compound; case; theory; remark; −kB d ln k_des/d(1/T) of the gaseous product at 250 °C [eV]; log10 of the pre-exponential factor for product desorption in s⁻¹ at 250 °C; log10 k_des (k_des in s⁻¹) for the gaseous product at 250 °C
methylated a-SiO₂ representing SiOCH, with surface densities of 2.8 nm⁻² for Si-CH₃ and 1.4 nm⁻² for OH; reaction O-H* + TiCl4 → O-TiCl3* + HCl, 10 Pa gas pressure, 1.45 nm² cell; transition-state theory on r²SCAN+rVV10; "not checked against measurements; one patch of a glass that a learned potential made; the slab may have a lower form"; 0.22; 14.3; 12.2